Simulation summary

PbGe₃Si₂N₈ (Pm) by GGA-PBE → average distance from the Pb site to its 4 nearest neighbors 2.117 Å
GePb₃ (P2/m) by DFT-LDA → average distance from the Pb site to its 4 nearest neighbors 3.245 Å
PbSi5N8 (Pm) by GGA-PBEsol → average distance from the Pb site to its 4 nearest neighbors 2.081 Å
PbGeSi₂O₈ (C2) by GGA-PBEsol → average distance from the Pb site to its 4 nearest neighbors 2.067 Å
ZnPbSn₂O₆ (Cm) by GGA-PBE → average distance from the Pb site to its 4 nearest neighbors 2.418 Å
PbSiGe2 (Cm) by GGA-PBE → average distance from the Pb site to its 4 nearest neighbors 2.729 Å
SnPbSi (Cm) by GGA-PBE → average distance from the Pb site to its 4 nearest neighbors 2.858 Å
Pb₃GeO₄ (Cm) by rev-vdW-DF2 → average distance from the Pb site to its 4 nearest neighbors 2.428 Å
PbZn₃Se₂Te₂ (Pm) by r²SCAN → average distance from the Pb site to its 4 nearest neighbors 3.063 Å
Pb₃Zn₂S₃Se₂ (Cm) by r²SCAN → average distance from the Pb site to its 4 nearest neighbors 2.967 Å
Pb₃Ge₅ (Pm) by r²SCAN → average distance from the Pb site to its 4 nearest neighbors 2.977 Å
Pb2GeSi (C2/m) by GGA-PBE → average distance from the Pb site to its 4 nearest neighbors 3.247 Å
Ag2PbTe3 (Cc) by GGA-PBEsol → average distance from the Pb site to its 4 nearest neighbors 2.934 Å
ordered PbSi₀.₅Ge₁.₅ (Cm) by GGA-PBEsol → average distance from the Pb site to its 4 nearest neighbors 2.695 Å
Ta₂PbS₆ (C2/m) by PBE+D3(BJ) → average distance from the Pb site to its 4 nearest neighbors 2.950 Å